Simulation summary

EuGa2As2O7 (R32) by r²SCAN => principal component of the electric field gradient at the europium site -7.92 ×10²¹ V/m², Eu quadrupolar asymmetry parameter ηQ 0.00, Eu NQCC (absolute value) 173 MHz, highest-frequency Eu NQR line 51.9 MHz, principal component of the electric field gradient at the gallium site -3.92 ×10²¹ V/m², Ga quadrupolar asymmetry parameter ηQ 0.00